First-principles data

1. MgCl₂·12H₂O in P2₁/c, no. 14: r2SCAN+rVV10 hole effective mass at 14° from the normal to the ab plane 29 mₑ, hole eff. mass (b direction) 29 mₑ
2. SrAg2PbBr6 in R-3: r2SCAN+rVV10 in-plane (ab) hole effective mass 2.4 mₑ, m*h,∥c 2.9 mₑ